{"compound": "indium gallium zinc oxide (InGaZnO₄)", "space_group": "P2/m, no. 10", "system": "indium vacancy defect, with its cations ordered, in its lowest form at each charge", "method": "HSE06 hybrid DFT", "remark": "an unsure charge correction; not checked against measurements", "pressure coefficient of the (-2/-3) charge transition level with respect to the valence band edge [meV/GPa]": -2, "pressure dependence of the (-2/-3) level depth below EC, d(EC − ET)/dP [meV/GPa]": 25}